Calculated properties

A complex of the fluorine interstitial and the hydrogen interstitial in low quartz (silica) (charge -1, spin 1/2, about C1 symmetry, nucleus: O with 2 Si at 1.60 to 1.70 Å, 2.29 Å from the atom with the most spin) was studied in HSE06 (remark: this charge is never the stable one), where its net p spin on the atom (in its PAW sphere) equals 0.038 electrons.
A complex of an aluminum substitutional on hafnium and an oxygen vacancy in monoclinic hafnium oxide (charge +2, spin 1/2, on the O site with 3 Hf at a mean 2.08 Å, about C1 symmetry, nucleus: O with 3 Hf at 2.06 to 2.15 Å, 2.73 Å from the atom with the most spin) was studied in HSE06, where its net p spin on the atom (in its PAW sphere) equals 0.019 electrons.
Within HSE06, a vacancy of O in alpha-Al2O3 (R-3c) (charge +1, spin 1/2, about C2 symmetry, nucleus: O with 4 Al at 1.84 to 1.98 Å, 1.84 Å from the atom with the most spin, mean of 2 alike) is found to have a net p spin on the atom (in its PAW sphere) of 0.011 electrons.